Crystal, Symmetry, System, Method, Remark, Result
Mg2Sc2Ni, I4/mmm, "+2% biaxial strain in the (001) plane, other dimensions held", LDA, -, electronic DOS in a window of about ±0.2 eV centered on the Fermi energy 0.552 states/eV per atom; strain energy 6.914 meV/atom; mean in-plane normal stress in the tension-positive convention 3.021 GPa
NbCoMo₄, Cmm2, -, r²SCAN, "doubtful: a missing or small moment may come from starting with too little spin, or none", electronic DOS in a window of about ±0.2 eV centered on the Fermi energy 0.730 states/eV per atom
MnFeSe₂, P4̄m2, -, rVV10, -, electronic DOS in a window of about ±0.2 eV centered on the Fermi energy 0.714 states/eV per atom; mean carrier speed at the Fermi energy 2.698 10⁵ m/s; spin polarization ratio near the Fermi energy 15.95 %; largest atomic spin magnetic moment 1.891 μ_B
Ti2AlN, P63/mmc, -2% uniaxial strain along [1-100], TPSS, -, electronic DOS in a window of about ±0.2 eV centered on the Fermi energy 0.460 states/eV per atom
Ag3CuNi2Sn2, Amm2, -, r²SCAN, -, electronic DOS in a window of about ±0.2 eV centered on the Fermi energy 0.445 states/eV per atom
Zr₂Cu₂GeSiSb₂, P4̄m2, same cell size and shape as Zr₂Cu₂GeSiAs₂, r²SCAN, -, electronic DOS in a window of about ±0.2 eV centered on the Fermi energy 0.196 states/eV per atom
Ta₂Mo₃C₂N₃, P3m1, -, HSE06, -, electronic DOS in a window of about ±0.2 eV centered on the Fermi energy 0.161 states/eV per atom
Cu2Al3, P-3m1, -, LDA, -, electronic DOS in a window of about ±0.2 eV centered on the Fermi energy 0.242 states/eV per atom
Y₂HfNiCu₂Al₃, Amm2, -, HSE12s, -, electronic DOS in a window of about ±0.2 eV centered on the Fermi energy 0.583 states/eV per atom
Ti₄CuZn, P4/mmm, -, vdW-DF3-opt2, -, electronic DOS in a window of about ±0.2 eV centered on the Fermi energy 0.914 states/eV per atom
Ti₄Zn, I4/mmm, under biaxial strain of +1.2% in the (100) plane, HSEsol, -, electronic DOS in a window of about ±0.2 eV centered on the Fermi energy 0.770 states/eV per atom; strain energy 4.030 meV/atom; mean in-plane normal stress in the tension-positive convention 3.106 GPa
Ru₂RhPt, P2/m, -, r2SCAN+rVV10, "doubtful: the average over energy may be far from the value at the Fermi level itself, and can even change the other way", electronic DOS in a window of about ±0.2 eV centered on the Fermi energy 1.163 states/eV per atom
PbSiGe₂, C2/m, uniaxial strain ∥ [010]: +1%, optPBE-vdW, -, electronic DOS in a window of about ±0.2 eV centered on the Fermi energy 0.076 states/eV per atom
SnPb₃C₂Ge₂, Pmm2, "+1.6% (001) biaxial strain, out-of-plane dimension fixed", rMS-RPBEl, -, electronic DOS in a window of about ±0.2 eV centered on the Fermi energy 0.281 states/eV per atom
CaYZn₄, F4̄3m, -, r²SCAN, -, electronic DOS in a window of about ±0.2 eV centered on the Fermi energy 0.412 states/eV per atom; directionally averaged bare plasma frequency 4.712 eV; direction-averaged ρλ 14.35 10⁻¹⁶ Ω m²
Sc₄S, R3̄m, pressurized to 1 GPa, HISS, -, electronic DOS in a window of about ±0.2 eV centered on the Fermi energy 1.018 states/eV per atom
HfW₂N, P4/nmm, -, optB88-vdW, -, electronic DOS in a window of about ±0.2 eV centered on the Fermi energy 0.470 states/eV per atom
Mg2TaIn, P4/mmm, -, HSE06, -, electronic DOS in a window of about ±0.2 eV centered on the Fermi energy 0.269 states/eV per atom; mean carrier speed at the Fermi energy 6.041 10⁵ m/s; G_Hill 60.22 GPa; E_Hill 147.2 GPa; elastic constant C11 157.6 GPa; elastic constant C12 71.14 GPa
L10 TaIr, -, -, WC, -, electronic DOS in a window of about ±0.2 eV centered on the Fermi energy 0.724 states/eV per atom; mean carrier speed at the Fermi energy 6.486 10⁵ m/s
ScCuPtSn, F4̄3m, -, OFR2, -, electronic DOS in a window of about ±0.2 eV centered on the Fermi energy 0.356 states/eV per atom; mean carrier speed at the Fermi energy 5.306 10⁵ m/s
BaSr2La, P4/mmm, -, MS1, -, electronic DOS in a window of about ±0.2 eV centered on the Fermi energy 1.378 states/eV per atom; mean carrier speed at the Fermi energy 1.847 10⁵ m/s
SnSi₃, P6̄m2, uniaxial strain ∥ [0001]: +0.5%, r²SCAN, -, electronic DOS in a window of about ±0.2 eV centered on the Fermi energy 0.097 states/eV per atom; strain energy 0.292 meV/atom; uniaxial stress σ (positive in tension) 0.835 GPa
Sc₄Ir₂Pt, R3̄m, -, r²SCAN, -, electronic DOS in a window of about ±0.2 eV centered on the Fermi energy 0.510 states/eV per atom
TaNb₂C, P6₃/mmc, -, HSE06, -, electronic DOS in a window of about ±0.2 eV centered on the Fermi energy 0.808 states/eV per atom